HSE06+D3 gives CdI2-type NiO2 (-3% uniaxial strain along [0001]) a calculated E_g (direct) of 2.747 eV.

revM11 predicts that SnZnSSe (P63mc, no. 186) (-1% biaxial strain in the (0001) plane) has a calculated E_g (direct) of 5.482 eV.

DFT (PBEsol) predicts that Ti4N2O5 (I4cm, no. 108) has a bulk modulus K of 234 GPa.

SevenNet-l3i5 (machine-learned potential) predicts that Co7Pt3Fe2 (C2/m, no. 12) has a ΔE_f of -0.11 eV/atom.

r2SCAN+D3(BJ) predicts that Ga2Pd5Sr (Immm, no. 71) (+1.2% biaxial strain in the (100) plane) has a density of states within about 0.2 eV of the Fermi energy of 0.293 states/eV per atom.

HSE12 predicts that La4HF3Cl8 (Imm2, no. 44) (at 1 GPa) has a calculated E_g (direct) of 5.931 eV.

DFT (PBEsol) predicts that ZnLiNaS2 (P3m1, no. 156) has an effective mass of electrons of 0.20 mₑ.

In experiments on CS2 (Cmce) at ambient pressure, the density is 1.554 g/cm³. r2SCAN+D3(BJ) gives CS2 (P42/mnm, no. 136) (at 1.5 GPa) a lattice parameter a of 4.942 angstrom, a cell parameter along the c axis of 5.630 angstrom, a crystallographic density D_x of 1.839 g/cm³, a ⟨d_NN⟩ of 1.548 angstrom and a mean first-shell distance at the S site of 1.548 angstrom.

DFT (PBEsol) predicts that MnCa2S3 (C2/m, no. 12) (at 6 GPa) has a cell volume per atom of 18.7 Å³ per atom.

DFT (r2SCAN) predicts that Ba4Ge3O10 (I4/mmm, no. 139) has a cell volume per atom of 13.2 Å³ per atom.

hybrid DFT (HSE06) gives InPtTi6 (Pm-3, no. 200) (at 6 GPa) a cell volume per atom of 16.1 Å³ per atom.

PET-OMat-S (machine-learned potential) predicts that MnIr4CuAl2 (P4/mmm) has a Hill-averaged shear modulus G_H of 100.3 GPa, a Young's modulus E in the Hill approximation of 262.0 GPa, a C11 of 384.4 GPa, a C12 of 105.2 GPa, a C13 of 182.6 GPa and a C33 of 312.0 GPa.

DFT (r2SCAN) predicts that wolframite-type MgWO4 (P2/c) (+0.5% biaxial strain in the (001) plane) has an effective mass of electrons of 2.23 mₑ.

Measurements on unstrained SnS2 (P-3m1) find a refractive index of 2.16 (at 589 nm, least principal value). r2SCAN+D3(BJ) predicts that 4H-SnS2 (P63mc) (+2% uniaxial strain along [11-20], other dimensions held) has a strong-absorption onset (α = 10 μm⁻¹) of 2.717 eV, a reflectance R at λ = 589 nm of 25.93 %, a RI at 589 nm of 3.074, a k (589 nm) of 0.038, a RI at 193 nm of 2.399 and a k (193 nm) of 2.345.

rSCAN predicts that B2 PtAl (Pm-3m) has an average Fermi velocity of 10.88 10⁵ m/s.

r2SCAN+D3(BJ) gives C32H34N2O2Te2 (P-1, no. 2) (remark: doubtful) an effective mass of electrons of 2.69 mₑ.